Simulation summary

4H-silicon carbide, (Sc<sub>Si</sub> + Be<sub>Si</sub>) complex, 4H polytype, charge -2, spin 1/2, on the hexagonal site of Si and the quasi-cubic site of Si, about Cs symmetry, nucleus: Sc with 5 C at 2.10 to 2.79 Å, part of the defect, 2.11 Å from the atom with the most spin / HSE / integrated spin magnetization in the atom's Voronoi volume: 0.104 electrons / site-projected net spin of s character (PAW sphere): 0.008 electrons / p-orbital spin population in the atom's PAW sphere: 0.031 electrons / integrated d spin density inside the atomic PAW sphere: 0.099 electrons
zinc-blende InP (F-43m), Si on In's site next to interstitial H, charge +1, spin 1/2, about C3v symmetry, nucleus: P with 4 In at 2.55 to 2.56 Å, 8.67 Å from the atom with the most spin, mean of 3 alike / DD-PBE0 on HSE06 geometries (remark: this charge is never the stable one) / integrated spin magnetization in the atom's Voronoi volume: 0.015 electrons
monoclinic Ga₂O₃, substitutional Tc on the Ga site, charge +3, spin 1/2, on the Ga site with 4 O at a mean 1.84 Å, about Cs symmetry, nucleus: Tc with 4 O at 1.73 to 1.76 Å, part of the defect and with the most spin / HSE / integrated spin magnetization in the atom's Voronoi volume: 0.692 electrons / site-projected net spin of s character (PAW sphere): 0.006 electrons / p-orbital spin population in the atom's PAW sphere: -0.003 electrons / integrated d spin density inside the atomic PAW sphere: 0.675 electrons / f component of the site's PAW-sphere spin magnetisation: -0.001 electrons
ZB gallium(III) arsenide, Cr<sub>Ga</sub>, charge -1, spin 2, about Cs symmetry, nucleus: Ga with 4 As at 2.41 to 2.46 Å, 4.07 Å from the atom with the most spin / PBEsol on HSE06 geometries / integrated spin magnetization in the atom's Voronoi volume: 0.022 electrons
diamond cubic Si (Fd-3m), Zn on Si's site next to interstitial Ni, charge -1, spin 1/2, about Cs symmetry, nucleus: Si with 4 Si at 2.33 to 2.45 Å and 1 Ni at 2.34 Å, 2.34 Å from the atom with the most spin, mean of 2 alike / DD-PBE0 on HSE06 geometries / integrated spin magnetization in the atom's Voronoi volume: 0.004 electrons
rutile SnO2 (P42/mnm), Tc on Sn's site, charge +2, spin 1/2, about D2h symmetry, nucleus: Sn with 6 O at 2.04 to 2.17 Å, 3.76 Å from the atom with the most spin, mean of 4 alike / PBEsol on HSE06 geometries / integrated spin magnetization in the atom's Voronoi volume: 0.003 electrons
HfO2 (Pca21), Ti on Hf's site next to interstitial H, charge -3, spin 1, about C1 symmetry, nucleus: Hf with 7 O at 2.04 to 2.28 Å, 3.51 Å from the atom with the most spin / DD-PBE0 on HSE06 geometries (remark: the electron may be partly the host's own) / integrated spin magnetization in the atom's Voronoi volume: 0.002 electrons
zircon-type hafnium orthosilicate, (N<sub>O</sub> + Al<sub>Si</sub>) complex, charge +3, spin 1/2, about C1 symmetry, nucleus: Hf with 8 O at 2.00 to 2.41 Å, 3.29 Å from the atom with the most spin / PBEsol on HSE06 geometries / integrated spin magnetization in the atom's Voronoi volume: 0.022 electrons
theta-aluminium oxide, (Si<sub>Al</sub> + N<sub>O</sub>) complex, charge +1, spin 1/2, on the Al site with 4 O at a mean 1.77 Å and the O site with 3 Al at a mean 1.79 Å, about C1 symmetry, nucleus: Si with 3 O at 1.64 to 1.67 Å and 1 N at 1.72 Å, part of the defect, 1.72 Å from the atom with the most spin / HSE / integrated spin magnetization in the atom's Voronoi volume: 0.007 electrons / site-projected net spin of s character (PAW sphere): -0.004 electrons / p-orbital spin population in the atom's PAW sphere: -0.006 electrons / integrated d spin density inside the atomic PAW sphere: 0.008 electrons
diamond (carbon), (Sn<sub>C</sub> + Mg<sub>C</sub>) complex, charge -1, spin 1/2, about C1 symmetry, nucleus: C with 4 C at 1.47 to 1.57 Å, 2.38 Å from the atom with the most spin / r2SCAN on HSE06 geometries / integrated spin magnetization in the atom's Voronoi volume: 0.014 electrons
hexagonal gallium(III) nitride, (S<sub>N</sub> + Cd<sub>Ga</sub>) complex, charge +1, spin 1/2, about C1 symmetry, nucleus: Cd with 3 N at 2.10 to 2.21 Å and 1 S at 2.40 Å, part of the defect, 2.21 Å from the atom with the most spin / DD-PBE0 on HSE06 geometries / integrated spin magnetization in the atom's Voronoi volume: 0.035 electrons
α-quartz silicon dioxide (P3<sub>2</sub>21, No. 154), (Ga<sub>Si</sub> + As<sub>Si</sub>) complex, charge +1, spin 1/2, about C1 symmetry, nucleus: Ga with 4 O at 1.75 to 1.94 Å, part of the defect, 1.94 Å from the atom with the most spin / PBEsol on HSE06 geometries (remark: HSE06, which gave the structure, may spread the hole too far) / integrated spin magnetization in the atom's Voronoi volume: -0.007 electrons
zinc-blende Si<sub>0.5</sub>Ge<sub>0.5</sub>, Fe<sub>Si</sub>, an ordered alloy, charge 0, spin 2, about C3v symmetry, nucleus: Si with 4 Ge at 2.40 to 2.42 Å, 3.88 Å from the atom with the most spin, mean of 3 alike / PBEsol on HSE06 geometries (remark: not a gapped ground state in this method) / integrated spin magnetization in the atom's Voronoi volume: 0.015 electrons
ordered Hf<sub>0.5</sub>Zr<sub>0.5</sub>O<sub>2</sub> (Pc, No. 7), (H<sub>i</sub> + Y<sub>Zr</sub>) complex, polar orthorhombic phase, Hf and Zr in alternate (001) planes, charge -1, spin 1/2, about C1 symmetry, nucleus: O with 2 Hf at 2.13 to 2.28 Å and 2 Zr at 2.14 to 2.21 Å, 2.21 Å from the atom with the most spin / r2SCAN on HSE06 geometries (remark: this charge is never the stable one) / integrated spin magnetization in the atom's Voronoi volume: 0.051 electrons
β-silicon nitride, (Ge<sub>Si</sub> + Ge<sub>Si</sub>) complex, charge -1, spin 1/2, about C1 symmetry, nucleus: Ge with 4 N at 1.87 to 1.93 Å, part of the defect and with the most spin / PBEsol on HSE06 geometries (remark: this charge is never the stable one) / integrated spin magnetization in the atom's Voronoi volume: 0.310 electrons
w-aluminum nitride, (Zr<sub>Al</sub> + S<sub>N</sub>) complex, charge 0, spin 1, about C3v symmetry, nucleus: Al with 4 N at 1.83 to 1.91 Å, 3.2 Å from the atom with the most spin, mean of 6 alike / HSE / integrated spin magnetization in the atom's Voronoi volume: 0.023 electrons / site-projected net spin of s character (PAW sphere): 0.001 electrons / p-orbital spin population in the atom's PAW sphere: 0.003 electrons / integrated d spin density inside the atomic PAW sphere: 0.002 electrons
α-quartz germanium oxide (P3<sub>1</sub>21, No. 152), (Hf<sub>Ge</sub> + Hf<sub>Ge</sub>) complex, charge +1, spin 1/2, about C1 symmetry, nucleus: Ge with 4 O at 1.73 to 1.74 Å, 3.36 Å from the atom with the most spin / PBEsol on HSE06 geometries (remark: a lower, rearranged state exists) / integrated spin magnetization in the atom's Voronoi volume: -0.001 electrons
hexagonal lanthanum(III) oxide, (H<sub>i</sub> + Sr<sub>La</sub>) complex, charge -1, spin 1/2, about Cs symmetry, nucleus: La with 7 O at 2.32 to 2.77 Å, 4.78 Å from the atom with the most spin, mean of 2 alike / r2SCAN on HSE06 geometries (remark: this charge is never the stable one) / integrated spin magnetization in the atom's Voronoi volume: 0.005 electrons
diamond-cubic Ge (Fd-3m), Y on Ge's site, at the measured lattice, charge 0, spin 1/2, about C3v symmetry, nucleus: Ge with 4 Ge at 2.43 to 2.61 Å and 1 Y at 2.92 Å, 5.68 Å from the atom with the most spin, mean of 3 alike / HSE (remark: this charge is never the stable one; probably depends on the cell's size; sensitive to the k-mesh) / integrated spin magnetization in the atom's Voronoi volume: 0.034 electrons / site-projected net spin of s character (PAW sphere): 0.002 electrons / p-orbital spin population in the atom's PAW sphere: 0.017 electrons / integrated d spin density inside the atomic PAW sphere: 0.001 electrons
c-indium sesquioxide, Os<sub>In</sub>, charge +1, spin 1, on the In site with 6 O at a mean 2.18 Å, about Ci symmetry, nucleus: Os with 6 O at 1.99 to 2.05 Å, part of the defect and with the most spin / PBEsol on HSE06 geometries / integrated spin magnetization in the atom's Voronoi volume: 1.499 electrons
monoclinic zirconium oxide (P2<sub>1</sub>/c, No. 14), (H<sub>i</sub> + La<sub>Zr</sub>) complex, charge +1, spin 1/2, about C1 symmetry, nucleus: La with 7 O at 2.29 to 2.45 Å and 1 H at 2.86 Å, part of the defect, 2.35 Å from the atom with the most spin / HSE (remark: a lower, rearranged state exists) / integrated spin magnetization in the atom's Voronoi volume: 0.024 electrons / site-projected net spin of s character (PAW sphere): 0.003 electrons / p-orbital spin population in the atom's PAW sphere: 0.015 electrons / integrated d spin density inside the atomic PAW sphere: 0.004 electrons / f component of the site's PAW-sphere spin magnetisation: 0.003 electrons
zinc-blende gallium(III) phosphide, (V<sub>P</sub> + Mg<sub>Ga</sub>) complex, charge -1, spin 1/2, about Cs symmetry, nucleus: Ga with 4 P at 2.36 to 2.37 Å, 3.98 Å from the atom with the most spin / r2SCAN on HSE06 geometries / integrated spin magnetization in the atom's Voronoi volume: 0.015 electrons
boron nitride (BN) (F4̄3m), Cu-for-B substitution, charge -1, spin 1/2, about Cs symmetry, nucleus: Cu with 4 N at 1.81 to 1.82 Å, part of the defect and with the most spin / HSE / integrated spin magnetization in the atom's Voronoi volume: 0.616 electrons / site-projected net spin of s character (PAW sphere): 0.002 electrons / p-orbital spin population in the atom's PAW sphere: 0.029 electrons / integrated d spin density inside the atomic PAW sphere: 0.560 electrons